[DFT (PBEsol)] GaAlS2Se (space group Cm) (remark: without LO-TO splitting): highest zone-center phonon = 486 cm-1
[DFT (r2SCAN)] CaCu2O3 (space group Pmmn): calculated band gap = 0.00 eV
[DFT (r2SCAN)] NbRhGe (space group F-43m): electron effective mass = 0.22 m_e
[DFT (PBEsol)] fergusonite lutetium tantalate (space group C2/c) (remark: without LO-TO splitting): highest zone-center phonon = 808 cm-1
[DFT (r2SCAN)] Be5Pt (space group F-43m), -3.6% biaxial strain in the (001) plane, other dimensions held: energy relative to the unstrained cell = 37.00 meV/atom, mean in-plane stress, positive in tension = -20.14 GPa
[hybrid DFT (HSE06)] AgGa2PSe2 (space group I-4m2): calculated band gap = 1.34 eV
[r2SCANh] CsLiSeO4 (space group F-43m): calculated smallest direct gap = 5.880 eV
[r2SCAN+SOC] NbS2IBr (space group P-1): calculated band gap = 1.57 eV